First-principles data

wakefieldite (YVO₄), Ga_V, 1 in every 8 substituted by r2SCAN -> net spin magnetic moment per cell 2 μB, maximum atom-resolved spin moment 0.378 μB
C1 Sc1 Sn1 Zr1 (space group P-6m2, hexagonal) by HSE06 -> N(E) within ~0.4 eV of EF 0.295 states/eV per atom
Cl4 Na1 O1 Ta1 (space group C2/m, monoclinic), ultrathin sheet, 1-layer-thick film by HSE06+D3 -> ionization energy 8.9 eV
Cs2Rb2OBr2 (space group I4/mmm) by TPSS (remark: doubtful: it includes the strain energy of another functional's geometry) -> ΔH_mix relative to Rb₄OBr₂ (I4/mmm) and Cs₄OBr₂ (I4/mmm) -24.87 meV/atom
ZrTa4 (space group I4/m), Nb substituting for Ta, 1 in 20 by PBEsol -> N(E) within ~0.4 eV of EF 1.346 states/eV per atom
NaLi2CrO4 (space group I-42m), (100) surface, 12.5 Å film by PBEsol -> workfunction 4.2 eV
In1 Zr2 (space group P6₃/mmc, hexagonal), (10-10) surface, 8.7 Å thick by vdW-DF3-opt1 -> N(E) within ~0.2 eV of EF 1.443 states/eV per atom
As8 Cd1 Si4 Zn3 (space group C2, monoclinic) by MS1 (remark: doubtful: it includes the strain energy of another functional's geometry) -> ΔH_mix relative to ZnSiAs₂ (I-42d) and CdSiAs₂ (I-42d) 8.869 meV/atom